Computed values

## Sb3 Te4 in R-3m, cell parameters taken from Sb3Se4
r2SCAN+D3(BJ) results
average nearest-neighbor distance: 2.943 Å
mean first-shell distance ⟨R⟩ for the Te site: 2.971 Å

## Fe3PtPdNi7 in Pmmm, +5.4% shear strain between [010] and [001]
DFT-r2SCAN results
average nearest-neighbor distance: 2.441 Å
shortest Pd–neighbor distance in the first coordination shell: 2.587 Å
d_max from Pd to its first coordination shell: 2.736 Å

## Sn2 Y1 Zn1 in P4/nmm, +3.6% [100] uniaxial strain, lateral dimensions fixed
DFT-r2SCAN results
average nearest-neighbor distance: 2.977 Å
shortest Zn–neighbor distance in the first coordination shell: 2.791 Å
d_max from Zn to its first coordination shell: 3.341 Å

## Ag1 In1 Mn1 Te3 in Cm, up-up-down magnetic order
DFT-PBEsol results
average nearest-neighbor distance: 2.695 Å

## As5 Ga1 Sb4 in I-4, cell parameters taken from In4GaAs5
DFT-r2SCAN results
average nearest-neighbor distance: 2.635 Å
mean bond length between the Sb site and its 4 nearest neighbours: 2.781 Å

## Ag1 Cr2 Ni1 in P4/mmm, cell parameters taken from Cr2NiCu
DFT-PBEsol results
average nearest-neighbor distance: 2.417 Å
mean bond length between the Ag site and its 12 nearest neighbours: 2.513 Å

## GaSCl in R3m, on the lattice of AlSCl
HSE06+D3 results
average nearest-neighbor distance: 2.184 Å
mean bond length between the Ga site and its 4 nearest neighbours: 2.266 Å

## Ba1 H5 Rh1 Sr1 in Imm2, +2.4% [100] uniaxial strain, lateral dimensions fixed
DFT-HSE06 results
average nearest-neighbor distance: 1.968 Å
shortest Rh–neighbor distance in the first coordination shell: 1.679 Å
d_max from Rh to its first coordination shell: 1.801 Å

## GaVO4 (gallium vanadate) in I41/a
DFT-r2SCAN results
average nearest-neighbor distance: 1.748 Å
lattice parameter a: 4.415 Å
mean bond length between the Ga site and its 8 nearest neighbours: 2.495 Å

## As2 F2 O1 Sr2 Ti2 in I4/mmm, cell parameters taken from Sr2Ti2Sb2OF2
DFT-r2SCAN results
average nearest-neighbor distance: 2.427 Å
mean bond length between the As site and its 4 nearest neighbours: 2.751 Å

## Cu2 La3 Sn4 in C2/m, cell parameters taken from La3Au2Sn4
DFT-r2SCAN results
average nearest-neighbor distance: 2.838 Å
mean bond length between the Cu site and its 3 nearest neighbours: 2.590 Å

## In3 Te4 in R-3m, +6.75% [11-20]/[0001] shear strain
r2SCAN+D3(BJ) results
average nearest-neighbor distance: 2.911 Å
shortest Te–neighbor distance in the first coordination shell: 2.848 Å
d_max from Te to its first coordination shell: 3.262 Å